## CuPt-ordered InAlP2 (space group R3m), at 2 GPa
r2SCAN+rVV10 results
mean atomic volume: 22.3 A^3/atom